According to DFT-r2SCAN, an O atom (neighbours In at 2.11 Å (which has 6 O), In at 2.16 Å (5 O), In at 2.17 Å (6 O), In at 2.37 Å (6 O)) in amorphous InGaZnO4 of low density (5.24 g/cm³) (defect-free, quenched sample 8) (remark: not checked against measurements; a learned potential made the glass) has an initial-state O 1s binding energy relative to the average for oxygen in the defect-free film of 0.02 eV.